Computed values

- AuBa8In2(001) in C2/m, no. 12, 22.7 Å film: GAM density of states within about 0.2 eV of the Fermi level 1.322 states/eV per atom
- PtSe2 (platinum diselenide) in R-3m, no. 166, ultrathin sheet, 5 layers: rVV10 density of states within about 0.2 eV of the Fermi level 0.128 states/eV per atom
- Pd4AuZn5 in P4/mmm, (110) surface, 8.1 Å film: DFT-PBEsol (remark: doubtful) density of states within about 0.2 eV of the Fermi level 0.427 states/eV per atom
- CHfN3Zr3(110) in P4mm, no. 99, 4.6 Å film: DFT-r2SCAN density of states within about 0.2 eV of the Fermi level 0.414 states/eV per atom
- Mg2YPd4Al in R-3m, (11-20) surface, 6.8 Å film: DFT-PBEsol density of states within about 0.2 eV of the Fermi level 0.480 states/eV per atom
- ordered CoGa0.8Al0.2(110) in P4/mmm, no. 123, 8.0 Å film: DFT-HSE06 density of states within about 0.2 eV of the Fermi level 0.383 states/eV per atom
- CoFe4(10-10) in P-3m1, no. 164, 6.3 Å film: DFT-HSE06 density of states within about 0.2 eV of the Fermi level 0.402 states/eV per atom, spin polarisation near the Fermi level -44.86 %, largest spin moment on one atom 3.194 μB
- RuCoNi2 in R-3m, (10-10) surface, 5.1 Å film: DFT-PBEsol density of states within about 0.2 eV of the Fermi level 1.650 states/eV per atom, spin polarisation near the Fermi level -34.01 %, largest spin moment on one atom 1.893 μB
- Co2PdSc3 in P4/mmm, no. 123: r2SCAN+rVV10 density of states within about 0.2 eV of the Fermi level 0.346 states/eV per atom, spin polarisation near the Fermi level 50.85 %, largest spin moment on one atom 1.238 μB
- AuIn2Pd(110) in P4/mmm, no. 123, 4.7 Å film: DFT-HSE06 (remark: doubtful: the k-mesh, or the interpolation on it, may be too coarse) density of states within about 0.2 eV of the Fermi level 0.222 states/eV per atom
- tetragonal cerium dicarbide(110), 13.1 Å film: DFT-PBEsol (remark: doubtful: the average over energy may be far from the value at the Fermi level itself, and can even change the other way) density of states within about 0.2 eV of the Fermi level 1.694 states/eV per atom
- AuLaSTe in R-3m, no. 166, ultrathin sheet, 2 layers: rVV10 density of states within about 0.2 eV of the Fermi level 0.035 states/eV per atom
- La3Zn2(001) in I4/mmm, no. 139, 9.5 Å film: DFT-HSE06 density of states within about 0.2 eV of the Fermi level 0.710 states/eV per atom
- BaCaSb(100) in P4/nmm, no. 129, 12.3 Å film: DFT-PBEsol density of states within about 0.2 eV of the Fermi level 1.247 states/eV per atom
- AgAl3(010) in Pmmn, no. 59, 4.0 Å film: mTASK (remark: doubtful) density of states within about 0.2 eV of the Fermi level 0.451 states/eV per atom
- Cr2V3W3, thin film exposing the (010) face, about 8 Å thick ({110} on the underlying tetragonal axes), with Mo for the outermost V: DFT-r2SCAN density of states within about 0.2 eV of the Fermi level 0.753 states/eV per atom